When the interface of MoTe2 with CdS (wurtzite) is measured, the valence band offset is 0.9 eV (MoTe2's edge is the higher, textured CdS(0001) film on MoTe2(0001), photoemission). With r²SCAN+rVV10 with HSE06 band edges, we obtain for hexagonal cadmium sulfide (10-10)/hexagonal molybdenum ditelluride (0001) a valence band offset (film relative to the substrate) of -1.16 eV and a conduction band offset (film relative to the substrate) of -0.179 eV.
Calculations on Fddd Sc2Se3(001) on I4/mmm Ca4As2O(001) with r²SCAN+rVV10 yield a separation work of 0.652 J/m2, a minimum interfacial distance of 2.79 Å and an interface dipole (ID) of 0.920 eV.